RPBE on rescaled PBEsol geometries predicts that the close-packed A-type step (square microfacet) on the Ti-terminated (111) surface of TiN (Fm$\bar{3}$m) (unreconstructed, one layer high, from the vicinal (113) surface with terraces 4.3 Å wide, lowest-energy edge termination in PBEsol at midway chemical potentials, whose least coordinated atom is N with 3 neighbours, with 1.3 more N atoms per period than the crystal and its terraces would have) (remark: such dipoles came out smaller than the few measured ones) has a step-induced dipole moment μ per edge repeat (μ > 0 lowers the work function) of 0.066 D.
DFT (PBEsol) predicts that the step edge parallel to [$\bar{1}$2$\bar{1}$0] (vicinal tilt toward (0001)) between (10$\bar{1}$1) terraces of Co (P6$_{3}$/mmc) (unreconstructed, terrace ending in a close pair of planes, one layer high, from the vicinal (10-12) surface with terraces 5.5 Å wide, lowest-energy edge termination in PBEsol, whose least coordinated atom is Co with 7 neighbours) (remark: such dipoles came out smaller than the few measured ones) has a step-induced dipole moment μ per edge repeat (μ > 0 lowers the work function) of 0.138 D.